## a-InGaZnO₄ cooled at a rate of 3 × 10¹² K/s, O atom (bonded to 2 In and 1 Ga; 3.91 Å from the defect) at an O vacancy (charge +2; the missing O was bonded to 2 In, 1 Ga and 1 Zn; nearest metals In at 2.4 Å, In at 2.5 Å, Zn at 2.5 Å, Ga at 2.9 Å and Ga at 3.4 Å)
r2SCAN meta-GGA results
remark: not checked against measurements; a learned potential made the glass; without the cell's charged background, about 0.2 eV higher per unit of positive charge; with the core hole its sign may differ
O 1s BE shift (initial state only) vs. mean O BE of the defect-free film: 0.07 eV
initial-state O 1s core-level binding energy shift relative to the same atom in the defect-free structure: 0.26 eV